Simulation summary

GaN, chlorine incorporated on the nitrogen sublattice, +2 charge state, C_3v configuration; HSE06 at r2SCAN's lattice; average distance between the defect Cl and its 4 neighbouring Ga atoms in a supercell of 72 lattice sites sampled at a single k-point 2.369 Å